Computed values

Crystal; System; Method; Remark; Result
vitreous GeO₂; reaction Ge-O + H2O → Ge-OH + H-O of one molecule with one Ge-O bond, in the transition-state structure for one 1.75 Å bond of the attacked GeO4 unit, selected for a low-energy TS, the leaving O bridging 2 Ge at an angle of 126°; r2SCAN+rVV10; a learned potential made the glass; "Bader charge of the attacked Ge 2.55 e; Bader charge of the leaving O -1.23 e; Bader charge of the molecule's O -1.29 e; Bader charge of the transferred H 0.64 e"
amorphous GeS2; reaction Ge-S + HF → Ge-F + H-S of one molecule with one Ge-S bond, at one 2.27 Å bond picked as typical, with the attacked Ge bonded to 4 S, and the leaving S to 2 Ge at an angle of 82° to the bond, before the molecule comes; r2SCAN+rVV10; a learned potential made the glass; "Bader charge of the attacked Ge 1.38 e; Bader charge of the leaving S -0.74 e"